GdAlO3 (space group R-3c, no. 167) | r2SCAN | energy offset of the next same-spin conduction band: 0.00 eV | effective mass of a hole (m*h): 1.7 m_e | density of states effective mass of holes: 3.7 m_e | hole effective density of states (Nv) at 300 K: 1.8e+20 cm^-3 | energy separation to the next valence band of the same spin: 0.20 eV